Relaxed structures from a DFT study of In on Si's site at the Frank partial of vacancy type in Si (Fd-3m)

They can include metastable forms and reference structures, such as a clean host or a free molecule. Learned potentials proposed many of the starting structures, and made any amorphous part.

The defect in the dipole's cell (InSi615, charge -1), relaxed in r2SCAN:
616
Lattice="21.269 -20.057 -2.2998 19.0102 20.057 1.6686 0 0 15.3992" pbc="T T T"
Si 31.861 -7.047 -0.557
Si 34.04 -6.046 -0.589
Si 34.052 -3.65 -0.614
Si 29.592 -3.135 -0.612
Si 36.287 -2.786 -0.623
Si 22.999 -13.379 -0.361
Si 23.029 -11.028 -0.365
Si 29.71 -10.591 -0.448
Si 25.256 -10.154 -0.394
Si 25.29 -7.795 -0.394
Si 20.735 -7.295 -0.357
Si 27.481 -6.79 -0.433
Si 20.727 -4.989 -0.351
Si 27.512 -4.413 -0.418
Si 22.928 -4.213 -0.36
Si 18.592 -1.136 -0.365
Si 18.443 -17.274 -0.339
Si 20.715 -16.52 -0.347
Si 20.744 -14.17 -0.341
Si 16.187 -13.321 -0.303
Si 16.202 -10.96 -0.295
Si 18.482 -10.339 -0.329
Si 18.497 -8.021 -0.336
Si 14.018 -6.885 -0.295
Si 14.035 -4.551 -0.331
Si 16.339 -4.17 -0.344
Si 22.75 -1.934 -0.287
Si 11.764 -9.722 -0.196
Si 11.729 -7.333 -0.165
Si 24.859 -1.116 -0.211
Si 7.357 -6.058 -0.086
Si 24.833 1.149 -0.115
Si 7.396 -3.635 -0.043
Si 9.664 -2.888 -0.05
Si 2.823 -0.378 0.041
Si 27.111 1.38 0.041
Si 7.316 0.448 0.127
Si 9.549 -0.346 0.241
Si 30.737 0.362 1.08
Si 32.971 -0.426 1.191
Si 30.737 -3.882 1.32
Si 32.918 -2.864 1.308
Si 13.177 -1.372 1.274
Si 39.706 -0.375 1.303
Si 37.46 0.399 1.279
Si 30.722 -6.315 1.37
Si 15.454 -1.137 1.433
Si 30.622 2.902 1.369
Si 32.891 3.653 1.364
Si 32.924 6.072 1.406
Si 26.37 -13.251 1.537
Si 26.396 -10.874 1.525
Si 28.575 -9.874 1.484
Si 28.616 -7.485 1.479
Si 24.124 -7.133 1.538
Si 26.312 -3.857 1.53
Si 15.428 1.128 1.531
Si 28.557 7.345 1.484
Si 28.528 9.733 1.516
Si 21.885 10.318 1.528
Si 21.865 -17.283 1.576
Si 24.122 -16.484 1.569
Si 17.322 -14.122 1.613
Si 24.143 -14.122 1.561
Si 19.598 -13.419 1.588
Si 19.625 -11.081 1.59
Si 21.878 -10.311 1.564
Si 15.112 -10.097 1.638
Si 21.897 -7.979 1.563
Si 15.107 -7.752 1.625
Si 17.396 -7.241 1.591
Si 17.417 -4.944 1.581
Si 24.122 -4.806 1.554
Si 19.634 -4.224 1.577
Si 12.965 -3.66 1.592
Si 19.604 -1.919 1.57
Si 21.746 -1.146 1.633
Si 17.536 1.952 1.606
Si 26.252 4.564 1.648
Si 26.268 6.899 1.613
Si 21.807 8.023 1.626
Si 24.124 10.968 1.581
Si 24.093 13.336 1.626
Si 19.553 16.564 1.645
Si 12.841 -10.651 1.71
Si 26.067 -1.572 1.718
Si 21.695 1.154 1.684
Si 17.358 4.231 1.682
Si 23.947 4.184 1.663
Si 12.77 4.422 1.738
Si 19.559 5.018 1.672
Si 19.551 7.327 1.683
Si 14.985 7.808 1.714
Si 14.986 10.171 1.692
Si 17.199 11.034 1.675
Si 17.287 13.392 1.686
Si 19.536 14.227 1.656
Si 21.839 17.295 1.661
Si 8.413 -7.004 1.823
Si 10.656 -6.375 1.785
Si 10.661 -3.954 1.835
Si 23.838 1.915 1.789
Si 12.798 6.801 1.751
Si 10.559 10.603 1.766
Si 4.004 -3.53 1.909
Si 6.264 -2.78 1.898
Si 3.997 2.805 1.944
Si 10.69 3.149 1.932
Si 6.231 3.665 1.935
Si 6.24 6.06 1.909
Si 8.417 7.061 1.877
Si 6.206 -0.373 2.03
Si 27.683 0.132 2.024
Si 3.962 0.411 1.979
Si 10.566 0.681 2.223
Si 29.719 -0.668 2.948
Si 12.602 -0.128 3.142
Si 34.087 0.405 3.142
Si 34.052 -3.65 3.236
Si 29.592 -3.135 3.238
Si 36.287 -2.786 3.228
Si 36.323 -0.391 3.192
Si 31.861 -7.048 3.294
Si 34.04 -6.046 3.261
Si 34.034 2.819 3.272
Si 36.303 3.572 3.26
Si 29.623 3.968 3.335
Si 31.87 7.017 3.347
Si 29.711 -10.591 3.403
Si 27.481 -6.789 3.416
Si 27.511 -4.412 3.43
Si 16.45 -1.9 3.38
Si 29.627 6.388 3.384
Si 18.441 -17.27 3.511
Si 20.715 -16.519 3.503
Si 20.744 -14.169 3.508
Si 22.999 -13.379 3.488
Si 16.188 -13.322 3.546
Si 23.029 -11.027 3.484
Si 18.482 -10.339 3.52
Si 25.256 -10.154 3.455
Si 18.497 -8.021 3.513
Si 25.29 -7.794 3.455
Si 20.735 -7.295 3.492
Si 20.727 -4.989 3.498
Si 14.035 -4.55 3.52
Si 16.34 -4.169 3.506
Si 22.927 -4.212 3.489
Si 18.592 -1.133 3.485
Si 18.542 1.167 3.536
Si 14.214 1.573 3.45
Si 25.178 7.769 3.544
Si 25.172 10.114 3.532
Si 27.446 10.662 3.46
Si 16.202 -10.96 3.554
Si 14.018 -6.884 3.555
Si 22.75 -1.934 3.561
Si 24.859 -1.116 3.637
Si 20.683 1.942 3.599
Si 27.32 3.671 3.575
Si 13.96 3.855 3.64
Si 20.652 4.249 3.592
Si 16.144 4.798 3.615
Si 22.87 4.971 3.586
Si 16.14 7.116 3.632
Si 22.886 7.27 3.578
Si 18.345 7.974 3.607
Si 18.241 10.281 3.61
Si 13.875 10.886 3.645
In 20.639 11.089 3.575
Si 13.91 13.264 3.634
Si 20.688 13.597 3.582
Si 16.139 14.137 3.61
Si 22.969 14.177 3.557
Si 16.161 16.502 3.603
Si 18.419 17.305 3.595
Si 11.765 -9.721 3.653
Si 11.73 -7.332 3.685
Si 24.833 1.149 3.734
Si 11.664 7.497 3.691
Si 11.697 9.888 3.686
Si 7.356 -6.058 3.764
Si 7.395 -3.636 3.805
Si 9.663 -2.889 3.803
Si 9.559 6.329 3.801
Si 2.823 -0.378 3.893
Si 0.575 0.397 3.869
Si 27.11 1.382 3.89
Si 7.367 2.883 3.865
Si 9.547 3.898 3.852
Si 7.316 0.448 3.983
Si 9.549 -0.346 4.092
Si 30.736 0.362 4.929
Si 32.971 -0.425 5.041
Si 13.177 -1.372 5.127
Si 37.456 0.405 5.13
Si 30.721 -6.314 5.219
Si 30.735 -3.882 5.169
Si 32.917 -2.863 5.157
Si 39.702 -0.361 5.161
Si 30.622 2.902 5.218
Si 32.891 3.653 5.214
Si 28.574 -9.874 5.334
Si 28.615 -7.484 5.328
Si 15.454 -1.138 5.284
Si 32.925 6.072 5.255
Si 28.557 7.345 5.335
Si 21.866 -17.279 5.427
Si 24.123 -16.483 5.419
Si 24.143 -14.12 5.41
Si 19.598 -13.418 5.437
Si 26.37 -13.25 5.387
Si 19.625 -11.08 5.439
Si 26.395 -10.874 5.375
Si 21.878 -10.311 5.413
Si 21.897 -7.979 5.412
Si 17.396 -7.241 5.441
Si 24.123 -7.133 5.387
Si 17.417 -4.944 5.431
Si 24.122 -4.806 5.403
Si 19.635 -4.224 5.426
Si 26.312 -3.857 5.379
Si 12.966 -3.659 5.445
Si 19.604 -1.919 5.419
Si 15.429 1.128 5.38
Si 28.529 9.733 5.366
Si 17.322 -14.122 5.463
Si 15.113 -10.097 5.487
Si 15.108 -7.752 5.475
Si 21.746 -1.146 5.482
Si 21.695 1.154 5.532
Si 17.537 1.951 5.457
Si 17.358 4.23 5.528
Si 23.946 4.184 5.511
Si 26.252 4.564 5.498
Si 19.558 5.017 5.52
Si 26.268 6.899 5.463
Si 19.55 7.326 5.521
Si 21.807 8.021 5.536
Si 17.198 11.034 5.55
Si 24.119 10.967 5.497
Si 24.092 13.335 5.47
Si 17.287 13.392 5.529
Si 19.535 14.227 5.517
Si 19.553 16.564 5.54
Si 21.839 17.295 5.509
Si 12.841 -10.652 5.56
Si 10.659 -6.375 5.636
Si 26.067 -1.572 5.566
Si 23.838 1.915 5.636
Si 12.769 4.422 5.591
Si 12.797 6.801 5.606
Si 14.984 7.807 5.565
Si 14.985 10.17 5.588
Si 21.881 10.316 5.618
Si 10.559 10.603 5.618
Si 8.417 -7.005 5.672
Si 10.664 -3.955 5.686
Si 6.249 -2.803 5.747
Si 8.417 7.061 5.728
Si 3.978 -3.553 5.758
Si 3.961 0.411 5.83
Si 3.997 2.805 5.794
Si 10.69 3.149 5.785
Si 6.231 3.666 5.786
Si 6.24 6.06 5.76
Si 6.197 -0.388 5.878
Si 27.682 0.132 5.872
Si 10.567 0.682 6.074
Si 29.719 -0.668 6.797
Si 36.321 -0.392 7.042
Si 12.605 -0.119 6.993
Si 34.086 0.405 6.992
Si 31.859 -7.047 7.144
Si 34.039 -6.044 7.112
Si 34.049 -3.648 7.087
Si 29.59 -3.134 7.087
Si 36.284 -2.787 7.078
Si 34.034 2.819 7.121
Si 36.303 3.572 7.111
Si 16.451 -1.901 7.23
Si 29.624 3.967 7.185
Si 29.629 6.387 7.234
Si 31.872 7.016 7.197
Si 22.998 -13.378 7.338
Si 23.027 -11.027 7.333
Si 29.704 -10.591 7.257
Si 25.253 -10.153 7.304
Si 25.289 -7.794 7.304
Si 20.736 -7.295 7.342
Si 27.479 -6.789 7.265
Si 20.728 -4.989 7.347
Si 27.511 -4.412 7.279
Si 22.928 -4.213 7.338
Si 18.592 -1.136 7.335
Si 14.222 1.584 7.3
Si 27.476 10.661 7.323
Si 18.443 -17.274 7.36
Si 20.714 -16.516 7.352
Si 20.743 -14.167 7.358
Si 16.189 -13.321 7.395
Si 16.205 -10.96 7.403
Si 18.484 -10.339 7.369
Si 18.498 -8.021 7.363
Si 14.02 -6.884 7.406
Si 14.036 -4.55 7.371
Si 16.341 -4.17 7.356
Si 22.75 -1.934 7.411
Si 18.541 1.164 7.386
Si 20.682 1.937 7.449
Si 27.321 3.669 7.424
Si 20.653 4.243 7.441
Si 22.898 7.224 7.44
Si 25.182 7.765 7.397
Si 25.213 10.112 7.396
Si 18.406 10.33 7.447
Si 20.684 13.432 7.423
Si 22.961 14.138 7.405
Si 11.777 -9.722 7.509
Si 11.732 -7.333 7.535
Si 24.859 -1.116 7.486
Si 13.974 3.87 7.489
Si 16.163 4.823 7.464
Si 22.88 4.935 7.451
Si 16.159 7.15 7.48
Si 11.66 7.495 7.543
Si 18.387 7.998 7.454
Si 11.681 9.886 7.546
Si 13.851 10.887 7.509
Si 20.674 11.089 7.458
Si 13.909 13.266 7.485
Si 16.141 14.137 7.456
Si 16.159 16.504 7.454
Si 18.409 17.327 7.458
Si 7.361 -6.06 7.614
Si 24.833 1.149 7.582
Si 7.393 -3.639 7.655
Si 9.662 -2.89 7.652
Si 2.821 -0.379 7.742
Si 0.576 0.403 7.721
Si 27.11 1.381 7.74
Si 7.365 2.877 7.714
Si 9.545 3.896 7.703
Si 9.556 6.327 7.653
Si 7.312 0.44 7.83
Si 9.548 -0.348 7.941
Si 30.736 0.362 8.779
Si 32.969 -0.425 8.89
Si 30.733 -3.88 9.019
Si 32.914 -2.861 9.007
Si 13.177 -1.368 8.976
Si 39.706 -0.376 9.003
Si 37.46 0.398 8.978
Si 30.718 -6.312 9.069
Si 15.455 -1.137 9.134
Si 30.623 2.901 9.067
Si 32.892 3.652 9.063
Si 32.926 6.071 9.104
Si 26.368 -13.25 9.236
Si 26.39 -10.874 9.224
Si 28.565 -9.873 9.183
Si 28.612 -7.484 9.178
Si 24.123 -7.133 9.238
Si 26.313 -3.859 9.228
Si 15.43 1.128 9.23
Si 28.561 7.342 9.186
Si 28.545 9.731 9.224
Si 21.865 -17.279 9.273
Si 24.122 -16.483 9.268
Si 17.322 -14.122 9.312
Si 24.142 -14.121 9.26
Si 19.598 -13.419 9.288
Si 19.625 -11.08 9.29
Si 21.878 -10.311 9.263
Si 15.121 -10.097 9.338
Si 21.897 -7.979 9.263
Si 15.109 -7.753 9.325
Si 17.398 -7.241 9.291
Si 17.418 -4.944 9.281
Si 24.122 -4.807 9.253
Si 19.635 -4.226 9.276
Si 12.966 -3.657 9.293
Si 19.605 -1.92 9.269
Si 21.746 -1.149 9.332
Si 17.537 1.951 9.306
Si 26.272 6.895 9.314
Si 24.088 10.972 9.315
Si 24.096 13.336 9.322
Si 12.854 -10.653 9.41
Si 26.069 -1.575 9.414
Si 21.695 1.151 9.383
Si 17.359 4.23 9.379
Si 23.954 4.166 9.371
Si 12.774 4.424 9.439
Si 26.256 4.56 9.35
Si 19.56 5.008 9.37
Si 19.55 7.315 9.375
Si 14.992 7.81 9.413
Si 21.793 8.035 9.355
Si 15.02 10.17 9.413
Si 21.799 10.358 9.367
Si 17.254 11.041 9.38
Si 17.284 13.395 9.379
Si 19.542 14.186 9.355
Si 19.565 16.539 9.366
Si 21.839 17.292 9.359
Si 8.417 -7.005 9.522
Si 10.66 -6.375 9.485
Si 10.663 -3.955 9.534
Si 23.842 1.9 9.493
Si 12.801 6.803 9.454
Si 10.55 10.604 9.474
Si 3.977 -3.555 9.609
Si 6.248 -2.805 9.598
Si 3.996 2.803 9.643
Si 10.693 3.149 9.633
Si 6.23 3.664 9.635
Si 6.239 6.059 9.61
Si 8.415 7.06 9.578
Si 6.197 -0.39 9.729
Si 27.684 0.129 9.721
Si 3.96 0.409 9.679
Si 10.566 0.681 9.923
Si 29.72 -0.668 10.647
Si 12.605 -0.118 10.843
Si 34.085 0.405 10.841
Si 34.049 -3.649 10.934
Si 29.591 -3.134 10.938
Si 36.284 -2.787 10.926
Si 36.321 -0.392 10.89
Si 31.859 -7.047 10.991
Si 34.038 -6.044 10.959
Si 34.034 2.819 10.971
Si 36.303 3.572 10.959
Si 29.628 3.965 11.035
Si 31.875 7.015 11.047
Si 29.703 -10.591 11.098
Si 27.479 -6.789 11.116
Si 27.51 -4.411 11.13
Si 16.451 -1.9 11.079
Si 29.632 6.384 11.084
Si 18.44 -17.27 11.21
Si 20.715 -16.519 11.202
Si 20.743 -14.169 11.208
Si 22.998 -13.379 11.188
Si 16.189 -13.323 11.246
Si 23.027 -11.027 11.184
Si 18.485 -10.34 11.221
Si 25.253 -10.154 11.156
Si 18.498 -8.022 11.213
Si 25.289 -7.795 11.155
Si 20.736 -7.296 11.193
Si 20.727 -4.991 11.198
Si 14.036 -4.549 11.219
Si 16.341 -4.169 11.205
Si 22.928 -4.215 11.189
Si 18.593 -1.135 11.184
Si 18.542 1.165 11.236
Si 14.222 1.585 11.15
Si 25.181 7.765 11.243
Si 25.179 10.112 11.231
Si 27.455 10.662 11.159
Si 16.205 -10.961 11.256
Si 11.776 -9.722 11.347
Si 14.02 -6.883 11.255
Si 22.75 -1.936 11.261
Si 24.863 -1.128 11.337
Si 20.684 1.937 11.299
Si 27.326 3.665 11.274
Si 13.975 3.871 11.339
Si 20.653 4.242 11.292
Si 16.164 4.823 11.315
Si 22.873 4.955 11.286
Si 16.16 7.151 11.331
Si 22.89 7.254 11.277
Si 18.388 7.997 11.306
Si 18.402 10.33 11.306
Si 13.881 10.887 11.345
Si 20.66 11.094 11.278
Si 13.911 13.266 11.333
Si 20.682 13.435 11.281
Si 16.141 14.136 11.31
Si 22.961 14.136 11.256
Si 16.16 16.501 11.302
Si 18.419 17.302 11.295
Si 11.732 -7.333 11.384
Si 24.838 1.133 11.434
Si 11.664 7.497 11.391
Si 11.698 9.887 11.385
Si 7.361 -6.06 11.464
Si 7.393 -3.639 11.506
Si 9.662 -2.89 11.501
Si 9.558 6.327 11.501
Si 2.821 -0.38 11.592
Si 0.576 0.403 11.563
Si 27.114 1.377 11.591
Si 7.366 2.878 11.563
Si 9.547 3.896 11.551
Si 7.312 0.44 11.679
Si 9.548 -0.348 11.791
Si 30.737 0.361 12.63
Si 32.971 -0.426 12.741
Si 13.178 -1.368 12.825
Si 39.702 -0.361 12.845
Si 37.456 0.405 12.827
Si 30.721 -6.314 12.919
Si 30.736 -3.882 12.869
Si 32.917 -2.863 12.857
Si 30.624 2.9 12.919
Si 32.892 3.652 12.914
Si 28.574 -9.874 13.033
Si 28.615 -7.484 13.028
Si 15.455 -1.136 12.983
Si 32.926 6.071 12.956
Si 28.561 7.342 13.032
Si 21.864 -17.283 13.124
Si 24.122 -16.484 13.118
Si 24.143 -14.122 13.11
Si 19.599 -13.42 13.138
Si 26.369 -13.251 13.086
Si 19.626 -11.081 13.141
Si 26.395 -10.874 13.074
Si 21.878 -10.312 13.114
Si 21.897 -7.98 13.113
Si 17.396 -7.242 13.141
Si 24.123 -7.134 13.088
Si 17.417 -4.944 13.131
Si 24.122 -4.807 13.104
Si 19.634 -4.226 13.126
Si 26.313 -3.86 13.081
Si 12.967 -3.657 13.142
Si 19.604 -1.92 13.119
Si 15.43 1.129 13.08
Si 28.544 9.73 13.057
Si 17.322 -14.122 13.163
Si 15.113 -10.097 13.187
Si 15.107 -7.753 13.174
Si 21.746 -1.149 13.182
Si 21.695 1.151 13.233
Si 17.537 1.952 13.156
Si 17.359 4.231 13.23
Si 23.955 4.166 13.202
Si 26.257 4.56 13.195
Si 19.56 5.008 13.221
Si 26.271 6.895 13.162
Si 19.55 7.315 13.228
Si 21.793 8.036 13.206
Si 21.799 10.358 13.179
Si 17.255 11.041 13.242
Si 24.088 10.972 13.164
Si 24.096 13.336 13.174
Si 17.284 13.395 13.234
Si 19.542 14.186 13.217
Si 19.565 16.539 13.218
Si 21.839 17.292 13.21
Si 12.841 -10.652 13.26
Si 10.66 -6.374 13.334
Si 26.069 -1.575 13.27
Si 23.842 1.9 13.333
Si 12.775 4.425 13.288
Si 12.801 6.803 13.303
Si 14.992 7.81 13.265
Si 15.02 10.17 13.266
Si 10.549 10.604 13.31
Si 8.417 -7.005 13.372
Si 10.664 -3.954 13.384
Si 6.249 -2.803 13.449
Si 8.415 7.061 13.425
Si 3.978 -3.554 13.46
Si 3.96 0.411 13.528
Si 3.996 2.804 13.492
Si 10.693 3.149 13.482
Si 6.23 3.666 13.483
Si 6.238 6.06 13.457
Si 6.197 -0.388 13.579
Si 27.684 0.129 13.574
Si 10.567 0.682 13.772
Si 29.72 -0.669 14.498
Si 36.323 -0.392 14.741
Si 12.605 -0.119 14.692
Si 34.087 0.404 14.692
Si 34.035 2.818 14.822
Si 36.303 3.572 14.811
Si 16.45 -1.901 14.929
Si 29.625 3.966 14.885
Si 29.628 6.386 14.934
Si 31.871 7.016 14.896
Si 14.221 1.584 15
Si 27.476 10.661 14.993
Si 18.541 1.164 15.085
Si 20.682 1.938 15.149
Si 27.322 3.669 15.125
Si 20.653 4.243 15.143
Si 22.881 4.935 15.122
Si 22.898 7.224 15.116
Si 25.183 7.765 15.09
Si 25.213 10.112 15.065
Si 20.674 11.088 15.098
Si 20.685 13.432 15.139
Si 22.962 14.138 15.108
Si 16.159 16.503 15.15
Si 18.409 17.327 15.132
Si 13.974 3.87 15.189
Si 16.163 4.823 15.165
Si 16.159 7.151 15.183
Si 11.661 7.496 15.239
Si 18.387 7.998 15.159
Si 11.681 9.886 15.225
Si 18.407 10.33 15.166
Si 13.851 10.887 15.18
Si 13.908 13.266 15.181
Si 16.141 14.137 15.164
Si 9.556 6.328 15.348
Si 0.574 0.398 15.415
Si 7.367 2.882 15.41
Si 9.547 3.898 15.399
